Calculated properties

- α-quartz GeO₂, defect pair of substitutional hafnium on the germanium site and hydrogen at an interstitial site, charge +1, atom: Hf with 4 O at 1.91 to 2.08 Å, part of the defect: HSE06 ΔSCF on r2SCAN geometries (remark: such values missed their lab check, which had only other elements; the frozen core may make Hf's shifts 10 to 20% too large) Hf 4f binding energy minus that of hafnium substituting for germanium in charge state 0 1.32 eV
- amorphous In-Ga-Zn-O (In:Ga:Zn = 2:1:2), O atom (bonded to 2 In and 1 Ga; 2.90 Å from the defect) at interstitial H (charge -1; as H on metal; nearest metals Zn at 1.7 Å, Zn at 1.8 Å, In at 3.0 Å, Ga at 3.0 Å and In at 3.2 Å): HSE06 on r2SCAN geometries (remark: such values missed their lab check; a learned potential made the glass; usually not the lowest form at this charge) ¹⁷O quadrupole coupling constant (C_Q) 4.93 MHz
- unimolecular decomposition [SiH₂(NiPr₂)]⁺ → SiH₂ + [NiPr₂]⁺ (rearranged) in the gas phase: ωB97M-V//ωB97X-D3(BJ) (remark: not checked against measurements) reaction energy for dissociation at 0 K 1.48 eV
- Ni₂Al₃ (P-3m1), randomly placed interstitial O atoms, 12.0 per 100 lattice sites, begun near sites of Ni, with those atoms pushed between the sites instead: LDA on PBEsol geometries (remark: not fully relaxed) DOS at EF 0.32 states/(eV atom)
- C (Fd-3m), substitutional tungsten impurity, -1 charge state with 1 unpaired e⁻, excluding scattering by free carriers: r2SCAN + T-matrix and Boltzmann transport (remark: this method missed its lab check on dopants that give free carriers; leaves out scattering by the defect's spin or reorientation; rough, as it's largely extrapolated to long waves; rough, as its electronic state depends on the k-points; the force constants are rough) 300 K lattice thermal conductivity at a defect density of 1E21 cm-3 72.8 W/m·K
- amorphous indium-zinc oxide (1:2 In:Zn), In atom (neighbours O at 2.08, 2.14, 2.15 and 2.18 Å; H at 1.87 Å; nearest metal In at 3.10 Å; 1.87 Å from the defect) at an O vacancy holding two H (charge 0; as two H on metals; the missing O was bonded to 2 In and 2 Zn; nearest metals In at 2.1 Å, Zn at 2.2 Å, Zn at 2.4 Å, In at 2.8 Å and Zn at 3.0 Å): r²SCAN (remark: such values missed their lab check, which had only other elements; a learned potential made the glass; includes a lasting rearrangement of the glass) ¹¹⁵In C_Q 262 MHz, quadrupolar asymmetry 0.21
- amorphous In-Ga oxide (In:Ga = 1:1), In atom (bonded to 5 O; 3.38 Å from the defect) at an O vacancy holding one H (charge -1; as H on metal; the missing O was bonded to 2 In and 2 Ga; nearest metals Ga at 2.3 Å, In at 2.3 Å, Ga at 2.5 Å, In at 2.7 Å and Ga at 2.8 Å): HSE06 on r2SCAN geometries (remark: such values missed their lab check, which had only other elements; a learned potential made the glass; it may ionize in a larger cell; metals trap two of the electrons, and in HSE06 such forms are almost never as stable as charge +1) ¹¹⁵In C_Q 124 MHz
- gas-phase dissociative ionization e⁻ + Pt(OH)(acac) → Pt(acac) + OH⁺ + 2 e⁻, acac: acetylacetonato: B2GP-PLYP-D3(BJ)//ωB97X-D3(BJ) (remark: not checked against measurements) thermodynamic energy threshold E_thr at 0 K 16.54 eV
- α-cristobalite SiO2(101) with 4.9 single silanols per nm², band of the bend of OH bonded to Hf and Si (mixed with the Si-O stretch of OH bonded to Si; bend of OH bonded to Si; the higher in wavenumber of 2 such; 2 modes per cell) at the reacting site before the step Hf-O-H* + AlMe3 → Hf-O-AlMe2* + CH4 (earlier: HfCl4 binds at O-H and loses Cl as HCl, then H2O replaces the grafted group's Cl with OH, releasing HCl (three times)), 1.6 nm² cell: r2SCAN+rVV10 (remark: such values missed their lab check in r2SCAN+rVV10) harmonic freq. (intensity-weighted avg.) 1005 cm⁻¹
- yttrium and fluorine co-doped monoclinic Hf₀.₅Zr₀.₅O₂ (P21/c) with cation-site and anion-site dopant fractions of 12.5% and 6.25% respectively, zero external stress, random alloy modelled by one Hf₁₄Zr₁₄Y₄O₆₀F₄ SQS: r2SCAN+rVV10 effective number of nearest neighbors of O 3.4, average bond length of O 2.144 Å, effective number of nearest neighbors of F 2.9, average bond length of F 2.211 Å
- amorphous indium-zinc oxide (5:1 In:Zn), O atom (bonded to 3 In and 1 Zn; 2.70 Å from the defect) at an O vacancy holding two H (charge +2; as one H on metal and a hydroxyl; the missing O was bonded to 3 In; nearest metals In at 2.0 Å, In at 2.3 Å, In at 2.7 Å, Zn at 2.8 Å and In at 3.5 Å): r²SCAN (remark: such values missed their lab check; a learned potential made the glass) ¹⁷O quadrupole coupling constant (C_Q) -1.09 MHz, quadrupolar asymmetry 0.50
- ordered Mg₀.₇₅Cd₀.₂₅Te (P-43m), substitutional rhodium on the cadmium site, ordered alloy, at the chemical-potential limit that minimizes the defect formation energy, μ_Rh = -0.04 eV and μ_Cd = -0.26 eV referenced to the elements: r2SCAN+rVV10 with HSE06 band edges (remark: not checked against measurements) formation energy in the +2 charge state with the Fermi level at the valence band maximum 1.47 eV, formation energy in the +1 charge state with the Fermi level at the valence band maximum 1.57 eV, formation energy in the 0 charge state with the Fermi level at the valence band maximum 2.11 eV, formation energy in the -1 charge state with the Fermi level at the valence band maximum 4.03 eV, formation energy in the -2 charge state with the Fermi level at the valence band maximum 7.12 eV, defect formation enthalpy with the Fermi energy at midgap 2.11 eV
- amorphous In-Ga-Zn-O (In:Ga:Zn = 1:3:2), O atom (bonded to 2 Ga and 1 Zn; 3.62 Å from the defect) at an O vacancy holding one H (charge -1; as H on metal; the missing O was bonded to 2 Ga and 2 Zn; nearest metals Ga at 1.8 Å, Zn at 2.2 Å, Ga at 2.4 Å, Zn at 3.3 Å and Ga at 3.6 Å): HSE06 on r2SCAN geometries (remark: such values missed their lab check; a learned potential made the glass; metals trap two of the electrons, and in HSE06 such forms are almost never as stable as charge +1) ¹⁷O quadrupole coupling constant (C_Q) 4.60 MHz
- amorphous In-Ga-Zn-O (In:Ga:Zn = 1:2:1), O atom (bonded to 2 In and 1 Ga; 3.02 Å from the defect) at interstitial H (charge -1; as H on metal; nearest metals Ga at 1.7 Å, In at 2.1 Å, Zn at 3.5 Å, Ga at 3.6 Å and Ga at 3.8 Å): LAK on r2SCAN geometries (remark: such values missed their lab check; a learned potential made the glass; usually not the lowest form at this charge; includes a lasting rearrangement of the glass) ¹⁷O quadrupole coupling constant (C_Q) 4.54 MHz
- hydroxylated MgO(111), bridging OH density 13.1/nm², band of the O-H stretch of weakly hydrogen-bonded OH bonded to three Mg (2 modes per cell) at the reacting site after the step O-H* + Hf(NMe2)4 → O-Hf(NMe2)3* + HNMe2, cell area 0.9 nm²: r2SCAN+rVV10 (remark: not checked against measurements; the product may have lower forms) surface-normal component of the infrared intensity per cell 47 km/mol
- GaN (wurtzite), Zn content 25% and Ge content 25% of cation sites, zero external stress, random alloy modelled by one Ga₂₄Zn₁₂Ge₁₂N₄₈ SQS: r2SCAN+rVV10 effective number of nearest neighbors of N 3.8, average bond length of N 1.933 Å
- 2H-WSe₂, substitutional phosphorus on the selenium site, total magnetic moment 1 μB for q = 0 and 0 μB for q = -1: DD-r2SCAN (remark: depends on the cell's size; such values missed their lab check) spectral width of the emission at T = 0 K (e⁻ capture, initial q = 0) 0.06 eV, luminescence band width at 0 K for capture of a hole by the defect with charge -1 0.04 eV
- the product complex of the gas-phase ligand exchange Ta((CH3)3CN)(N(CH3)2)3 + AlH(CH3)2 → TaH((CH3)3CN)(N(CH3)2)2 + Al(N(CH3)2)(CH3)2, singlet: PBE0-D3(BJ)//ωB97X-D3(BJ) (remark: not checked against measurements) relative enthalpy ΔH at 298 K (isolated reactants taken as zero) -182.3 kJ/mol
- ordered Hf₀.₅Zr₀.₅O₂ (Pc), defect pair of substitutional lanthanum on the hafnium site and an oxygen-site vacancy, polar orthorhombic phase, Hf and Zr in alternate (001) planes, charge +1, on the O site with 2 Hf at 2.04 to 2.13 Å and 1 Zr at 2.17 Å, atom: Zr with 6 O at 2.02 to 2.17 Å, 2.4 Å from the defect: r²SCAN QTAIM atomic charge of Zr in the ground state 2.61 e, shift in the QTAIM atomic charge of Zr from its value in the defect-free crystal -0.06 e
- c-BN, nitrogen on the boron site, S = 1/2 center, net charge +1, symmetry ~C3v: r2SCAN on HSE06 geometries total net spin on boron atoms 0.04 electrons, total net spin on nitrogen atoms 0.96 electrons
- ordered In₀.₂₅Al₀.₇₅As (P-43m), titanium at an interstitial site, alloy with an ordered atomic arrangement: DD-RSH-CAM (remark: a lower state may be missing; a less sure level; may be too deep; less sure for a partly filled d or f shell; this method missed its lab check) (0/+1) donor level above the valence band 2.19 eV, (0/+1) donor level below the conduction band 0.07 eV
- gaseous MoH(CO)5, name: pentacarbonylhydridomolybdenum: G0W0@ωB97X-D3(BJ)//ωB97X-D3(BJ) (remark: not checked against measurements) negative of the energy of occupied level 7 relative to vacuum, counted from the highest, degenerate levels grouped 14.0 eV, negative of the energy of occupied level 8 relative to vacuum, counted from the highest, degenerate levels grouped 14.3 eV, negative of the energy of occupied level 9 relative to vacuum, counted from the highest, degenerate levels grouped 15.2 eV, negative of the energy of occupied level 10 relative to vacuum, counted from the highest, degenerate levels grouped 15.8 eV, negative of the energy of occupied level 11 relative to vacuum, counted from the highest, degenerate levels grouped 16.2 eV, negative of the energy of occupied level 12 relative to vacuum, counted from the highest, degenerate levels grouped 16.5 eV
- hydroxylated rutile SnO2(110), with 4.7 terminal OH and 4.7 bridging OH per nm², ordered monolayer of the aminosilane C14H16F17NSi (O-H* + R-SiMe2(NMe2) → O-SiMe2R* + HNMe2, R = 1H,1H,2H,2H-perfluorodecyl), 3.11 molecules per nm², 2 per cell: optB88-vdW on rev-vdW-DF2 geometries (remark: not checked against measurements; sensitive to the slab's thickness) monolayer formation energy per molecule from the uncoated substrate and the vapor (negative values favorable) -1.41 eV
- an extra C atom in amorphous Ir45Ta55, in one cell, at the highest saddle of the easiest endless path, with nearby atoms Ir 1.99, Ta 2.07, Ta 2.22, Ta 2.24, Ta 2.45 Å away, without zero-point energy: r²SCAN (remark: not checked against measurements; for H in metallic glasses such barriers are mostly above the measured ones; a learned potential made the glass) activation energy of permeation per atom, from diamond 1.15 eV, diffusivity activation energy (Ea) 2.05 eV
- reaction SiH3Cl* → SiH3* + Cl* on Si-terminated CoSi2(111) precovered with 2.7 Me-amd per nm², 1.49 nm² cell, Me-amd: N,N'-dimethylacetamidinate: optB88-vdW//rev-vdW-DF2 (remark: the same calculation in rev-vdW-DF2 missed its lab check on clean surfaces' barriers; the layer has a lower arrangement that the search missed; any barrier to entering the layer is left out; the saddle is mainly another motion than the bond's breaking) apparent activation barrier, referenced to the gas-phase reactant 0.11 eV
- tetragonal (P42/nmc) phase of Hf₀.₇₅Zr₀.₂₅O₂ doped with Al on 6.25% of cation sites, with 1.56% of the O sites vacant for charge compensation, zero external stress, random alloy modelled by one Hf₂₃Zr₇Al₂O₆₃ SQS: HSE06 (remark: not checked against measurements; the tetragonal cell is distorted, and is tetragonal only on average) shortest pseudocubic lattice parameter 5.060 Å, intermediate pseudocubic lattice parameter 5.062 Å, longest pseudocubic lattice constant 5.183 Å
- a-InGaZnO₄ with 6.9 surface OH sites per nm², band of the umbrella of CH3 bonded to Al (2 modes per cell) at the reacting site before the step O-H* + O-AlMe2* → (O)2AlMe* + CH4 (earlier: AlMe3 monomer binds at O-H and loses Me as CH4), cell area 1.2 nm²: PBEsol (remark: not checked against measurements; one small patch, and a learned potential made the glass) surface-normal component of the infrared intensity per cell 8.5 km/mol
- β-Si₃N₄, substitutional technetium on the silicon site, total magnetic moment 3 μB for q = -4 and 2 μB for q = -5: r²SCAN (remark: one charge is never the lowest (negative U); an unsure charge correction; such energies were too low in their lab check) vertical optical emission energy, conduction band to defect, charge -4 before capture 0.33 eV, vertical electron photoionization energy of the defect in charge state -5 1.57 eV, vertical photoluminescence energy for hole capture at charge -5 3.42 eV, E_opt (vertical), hole photoionization to the valence band from charge -4 4.66 eV
- outdiffusion of oxygen at the TaSi₂(10-12) surface with Si termination, weakest-bound of 10 O adatoms per supercell (9.8 atoms/nm²), from its preferred site 2.15 to 4.3 Å below the surface to its preferred subsurface site in the top 2.15 Å, others still adsorbed: RPBE on rescaled rev-vdW-DF2 geometries (remark: not checked against measurements; the saddle leads to a state with a displaced host atom; not the effective barrier, as the route passes a lower minimum that would trap the atom) energy of the saddle point relative to the starting site, without zero-point energy 0.64 eV
- bare TiN(100) surface, Si atom (in SiH3; bonded to 3 H, and to N of the surface) of the adsorbed product of the step Si2H6 → SiH3* + SiH3*, adsorption density 0.86 nm⁻²: r2SCAN+rVV10 (remark: the product may have lower forms) minimum Si–H bond length 1.48 Å, length of the longest silicon–hydrogen bond 1.54 Å, adsorbate–substrate bond distance d(Si–N) 1.72 Å, height above the topmost non-hydrogen atom of the adsorbate-free surface 1.8 Å
- beta-Ga₂O₃ (C2/m), defect pair of substitutional carbon on the oxygen site and hydrogen at an interstitial site, 3-fold Ga-coordinated O site, mean distance 1.91 Å, total magnetic moment 0 μB for q = +1 and 1 μB for q = 0, metastable configuration for q = +1: r²SCAN (remark: a lower electronic state was found; one charge is never the lowest (negative U); such values missed their lab check) structural relaxation energy of the q = +1 state from the atomic positions of the q = 0 state 1.95 eV
- F-terminated monoclinic ZrO₂(001) (7.5 bridging F/nm²), surface O atom (bonded to 2 Zr, and to Si of the adsorbate; level with the adsorbate-free surface's top heavy atom) beside reacted SiMe3Cl (split into C3H9Si (on O) and Cl (on Zr)), adsorption density 0.93 nm⁻²: r2SCAN on r2SCAN+rVV10 geometries (remark: other products may be lower) Q_Bader of O (ground state) -1.46 e, O Bader charge (core-hole state, incl. hole charge) -0.89 e